bare p(2×2) buckled-dimer (100) surface of silicon modified by adding 1.7 hydrogen atoms per square nanometer, recoil ejection of SiH from the surface, 9.505 eV of recoil energy imparted along the outward normal to the entire SiH moiety, attached via 3 Si–Si bonds with its Si lying 1.38 Å beneath the topmost atom, 1.18 nm² simulation cell, 0 K, single run by r2SCAN molecular dynamics => SiH center-of-mass kinetic energy along the surface normal at 6.91 fs 8.45 eV, SiH center-of-mass kinetic energy along the surface normal at 14.36 fs 6.26 eV, SiH center-of-mass kinetic energy along the surface normal at 23.42 fs 3.96 eV, SiH center-of-mass kinetic energy along the surface normal at 32.84 fs 2.99 eV, SiH center-of-mass kinetic energy along the surface normal at 44.25 fs 2.28 eV, SiH center-of-mass kinetic energy along the surface normal at 58.58 fs 1.63 eV